Computed values

- LuPt (Cmcm), on the lattice of YPt: r²SCAN bulk resistivity at room temperature 17 μΩ-cm
- NiSi2 (Fm-3m), +6.75% shear strain between [110] and [001]: MACE-MPA-0 (machine-learned potential) lowest ω$_{opt}$(Γ) (< 0 if imaginary) 246.7 cm^-1